| Compound | Case | Theory | Remark | Lower limit of log10 of the uptake rate on oxidized Co over that on SiO2 at 150 °C | Lower limit of log10 of the uptake rate on oxidized Co over that on SiO2 at 250 °C | Lower limit of log10 of the uptake rate on oxidized Co over that on SiO2 at 350 °C | Upper bound on log10(rox-Co/r_SiO2) at 150 °C | Upper bound on log10(rox-Co/r_SiO2) at 250 °C | Upper bound on log10(rox-Co/r_SiO2) at 350 °C |
|---|---|---|---|---|---|---|---|---|---|
| wurtzite CoO(0001) with 5.7 bridging OH per nm² (a model of cobalt's native oxide) versus amorphous SiO2 with 4.1 OH per nm² | initial uptake of (1,3-cyclohexadiene)(p-cymene)ruthenium with no inhibitor, precursor at 10 Pa | transition-state theory on HSE06-D3(BJ)//r2SCAN+rVV10 (no better than guessing on published processes) | r2SCAN+rVV10 missed its lab check on sticking probabilities; first steps on ideal surfaces, not a film's selectivity; one patch of a glass that a learned potential made; the limits are for a further step that takes 1 s or no time; the slab has a lower form; this approach missed its lab check on selectivity; uptake on SiO2 may be too low; uptake on oxidised Co is rough | -9.2 | -6.7 | -5.1 | -2.0 | 1.7 | 4.0 |